Calculated properties

| crystal | space group | system | measured | method | remark | result |
|---|---|---|---|---|---|---|
| monoclinic SmGaTe2 | P21/m, No. 11 | - | - | HSE06 | 4f levels left out | computed bandgap 1.3 eV |
| cubic LaPd3S4 | Pm-3n, No. 223 | - | - | r²SCAN | - | formation energy -1.1 eV per atom |
| orthorhombic PaZr2 | Cmcm, No. 63 | (110) face | - | r²SCAN+rVV10 | - | E_vac − E_F 3.5 eV |
| triclinic Hg8Zn3VSe12 | P1, No. 1 | - | - | r²SCAN+rVV10 | the magnetic order is undecided | net spin moment 0.1 μB per atom |
| thiospinel copper thiochromite | - | - | saturation moment per atom = 0.654 μB (normal spinel) | r²SCAN | - | maximum magnetic moment on an individual atom 2.68 Bohr magnetons; volume magnetization μ_0M 0.50 T; spin polarization ratio at the Fermi energy (absolute value) 61 %; lowest energy among non-FM spin configurations, referenced to FM 42 meV per magnetic atom |
| triclinic Ag2CuPO4 | P1, No. 1 | (101) face | - | r²SCAN | - | E_surf 0.5 J m⁻² |
| monoclinic SrAuO2 | C2/m, No. 12 | (001) face | - | r²SCAN | - | E_surf 0.9 J m⁻² |
| magnesium aluminum oxide spinel | Fd-3m, No. 227 | - | - | DD-RSH-CAM | - | computed E_g (DD-RSH-CAM) 9.40 eV |